Simulation summary

1. Na<sub>2</sub>GeO<sub>3</sub> (space group Cmc2<sub>1</sub>): GGA-PBEsol electron band mass 0.42 m_0
2. ZrSi<sub>4</sub>C<sub>5</sub> (space group P3m1): GGA-PBEsol electron band mass 0.52 m_0
3. SnMg<sub>2</sub>SiO<sub>6</sub> (space group R3): LAK electron band mass 0.39 m_0
4. Zn<sub>5</sub>CdMg<sub>2</sub>O<sub>8</sub> (space group Cm), +1% isotropic strain within the (001) plane: r²SCAN electron band mass 0.24 m_0